Ga₈HfC₇ (R-3m, no. 166) by r2SCAN -> rigidity modulus 118 GPa, Young's modulus (Y) 283 GPa